{"compound": "a-WO3 (4.1 OH/nm², model of W native oxide) vs. a-SiO2 (4.1 OH/nm²)", "system": "initial uptake of MoCl5 after the inhibitor butylphosphonic acid (100 Pa; a layer with a one-molecule gap in each cell wherever it stays), p_precursor = 10 Pa", "method": "transition-state theory on optB88-vdW//r2SCAN+rVV10 (no better than guessing on published processes)", "remark": "r2SCAN+rVV10 missed its lab check on sticking probabilities; first steps on ideal surfaces, not a film's selectivity; one patch of a glass that a learned potential made; the limits are for a further step that takes 1 s or no time; the slab has a lower form; this approach missed its lab check on selectivity; uptake on oxidised W is rough", "lower limit of log10 of the uptake rate on oxidised W over that on SiO2 (400 °C)": -1.2, "lower limit of log10 of the uptake rate on oxidised W over that on SiO2 (550 °C)": -1.8, "upper limit of log10 of the uptake rate on oxidised W over that on SiO2 (400 °C)": 0.0, "upper limit of log10 of the uptake rate on oxidised W over that on SiO2 (550 °C)": 0.0}